{"formula": "4H-SiC (0001) bearing a single OH on each uppermost Si atom", "case": "ordered monolayer of the silanetriol C6H3F5O3Si (O-H* + R-Si(OH)3 → O-Si(OH)2R* + H2O, R = pentafluorophenyl)", "xc": "BEEF-vdW on rev-vdW-DF2 geometries", "remark": "this kind of calculation missed its lab check; on the hexagonally stacked one of this polytype's two terraces; the silanes aren't cross-linked", "energetically most favorable coverage on a per-molecule basis (out of 3.05, 3.49 and 4.07) [molecules/nm²]": 3.05}
{"formula": "adsorbate-free (111) surface of CoSi₂ with Si/Co/Si as its top three atomic layers", "case": "surface Co atom (bonded to 7 Si, and to Cl of the adsorbate; 0.5 Å below the adsorbate-free surface's top heavy atom; one of 2 alike) beside intact adsorbed SnCl4, coverage 0.91 per nm²", "xc": "r²SCAN on r²SCAN+rVV10 geometries", "remark": "partly dissociated, with a bond stretched by over 18%; at best metastable, as a reacted form is lower", "Bader charge on Co in the ground state [e]": -0.81, "net Bader charge of the core-ionized cobalt atom, core-hole charge included [e]": -0.56}
{"formula": "cubic RuAl (ruthenium aluminide)", "sg": "Pm3̄m, no. 221", "case": "Ti-H pair (Ti on Al's site and interstitial H), CsCl type structure, 108-site supercell, 1.90 Å apart, sharing 2 host neighbours, H beside 2 Ru and 1 Al", "xc": "DFT-r2SCAN", "remark": "not checked against measurements", "Eb (positive if bound) [eV]": 0.149}
{"formula": "gas-phase dissociation BBr3(NHMe2) → BBr2(NHMe2) + Br", "xc": "ωB97M-V//ωB97X-D3(BJ)", "remark": "not checked against measurements", "ΔE_diss(0 K) [eV]": 4.17}
{"formula": "Ni", "sg": "Fm-3m", "case": "in tension along [111], other stresses relaxed", "xc": "DFT-PBEsol", "remark": "past the first instability in PBEsol", "tensile Cauchy stress σ at a strain of 30% [GPa]": 38.0}
{"formula": "ordered Hf₀.₅Zr₀.₅O₂", "sg": "Pc, no. 7", "case": "Ta–Ga defect pair (Ta(Hf)–Ga(Hf)), polar orthorhombic phase, Hf and Zr in alternate (001) planes, charge +1, spin 1/2, about C1 symmetry, nucleus: O with 1 Hf at 2.03 Å, 1 Ga at 2.04 Å and 1 Zr at 2.16 Å, 2.53 Å from the atom with the most spin", "xc": "r²SCAN on HSE06 geometries", "remark": "a lower, rearranged state exists; in a test radical the isotropic part was over 25% off the all-electron value", "¹⁷O A_iso [MHz]": -24.5, "uniaxial hyperfine constant b of the oxygen-17 nucleus (A∥ = a + 2b) [MHz]": -22.4}
{"formula": "second intermediate in the aqueous cleavage of the Ge-O bond of Ge(OH)3-OSiH3 (a cluster model of SiGe's oxide) by OH⁻", "case": "4 further explicit waters, etchant at 1 mol/L, associative path; at this point: adduct", "xc": "ωB97M-V/SMD//B3LYP-D4", "Wiberg index of the scissile Ge–O bond to the leaving group": 0.52, "IAO charge on the central Ge atom [e]": 1.71, "IAO charge on the leaving O [e]": -1.00}
{"formula": "a free-standing (001) film of 6 cation layers cut from monoclinic (P21/c) ZrO2", "case": "2×1 cell, bare, doped with 1 N for O and 1 F for O per 54 Å² cell, dopants in the outermost cation layer", "xc": "LDA on r²SCAN+rVV10 geometries", "remark": "the same calculation in r2SCAN+rVV10 missed its lab check", "segregation energy E_seg relative to the slab center (negative = favorable) [eV per N]": -0.778}